First-principles data

Within LAK, the F_O substitution in the TiN(001)/amorphous HfO2/TiN(001) sandwich (3-fold Hf-coordinated site in a-HfO2, 4.5 Å from the electrode's outermost plane at interface 1, 8.6×10¹³ cm⁻²) (remark: one site in one model; includes a wider rearrangement of the stack; not checked against measurements) is found to have a formation energy at the electrode's Fermi level (against F2 molecules and O2 molecules) of -0.62 eV.

Within LAK, hydrogen on oxygen's site in a stack of monoclinic ZrO2(010) sandwiched between TiN(001) electrodes with 5.5 more oxygen atoms per nm² (in m-ZrO2, 10.0 Å from the outermost atomic plane of the electrode at interface 1, coordinated by 3 Zr, 9.2×10¹³ cm⁻²) (remark: one site in one model; not checked against measurements) is found to have a formation energy at the electrode's Fermi level (against H2 molecules and O2 molecules) of 4.61 eV.

N replacing O in the Ti3AlC(001)/m-HfO2(001)/Ti3AlC(001) MIM stack (in m-HfO2, 4.6 Å from the outermost atomic plane of the electrode at interface 1, coordinated by 3 Hf, 7.5×10¹³ cm⁻²) was studied in HSE06 (remark: one site in one model; run without spin; not checked against measurements), where its formation energy at the electrode's Fermi level (against N2 molecules and O2 molecules) equals 2.58 eV.

Within PBEsol, interstitial Cl in a stack of orthorhombic Hf0.5Zr0.5O2 between TiN(111) electrodes with 5.6 more O per nm² (1.5 Å from the electrode's outer plane at interface 1, 6.3×10¹³ per cm²) (remark: one site in one model; the defect moves or rebonds away from this site; not checked against measurements) is found to have a formation energy at the electrode's Fermi level (against Cl2 molecules) of -0.16 eV.

Within r²SCAN, an O vacancy in a stack of amorphous HfO2 between TaN(001) electrodes (7.2 Å from the electrode's outer plane at interface 2, in the amorphous HfO2, at a site bonded to 3 Hf, 8.0×10¹³ per cm²) (remark: one site in one model; not checked against measurements) is found to have a formation energy at the electrode's Fermi level (against O2 molecules) of 6.02 eV, a scavenging energy to move this site's O into the electrode (negative if favourable) (between the electrode's inner atoms) of 4.99 eV, a scavenging energy to move this site's O into the electrode (negative if favourable) (in a vacancy of N that the electrode already has) of 4.10 eV and an energy to move this site's O to the nearer interface (negative if favourable) of 1.81 eV.

interstitial O in a stack of amorphous Al2O3 between Mo(110) electrodes with 6.2 more O per nm² (1.1 Å from the electrode's outer plane at interface 2, 8.9×10¹³ per cm²) was studied in PBEsol (remark: one site in one model; not checked against measurements), where its formation energy at the electrode's Fermi level (against O2 molecules) equals -4.06 eV.

Within HSE06, Si substituting for Al in a stack of amorphous Al2O3 sandwiched between TiN(001) electrodes, with 5.2 nm⁻² of excess O (mixed N/O site (1 N, 5 O), 2.2 Å from the electrode's outermost plane at interface 1, 8.6×10¹³ cm⁻²) (remark: one site in one model; a hybrid's energy for a metal is a doubtful reference; not checked against measurements) is found to have a formation energy at the electrode's Fermi level (against Si and fcc Al) of 1.48 eV.

N replacing O in the W(110) / a-HfO2 / W(110) stack with 6.2 O atoms per nm² in excess (mixed Hf/W site (1 Hf, 2 W), 1.3 Å from the electrode's outermost plane at interface 1, 8.8×10¹³ cm⁻²) was studied in PBEsol (remark: one site in one model; not checked against measurements), where its formation energy at the electrode's Fermi level (against N2 molecules and O2 molecules) equals 1.90 eV.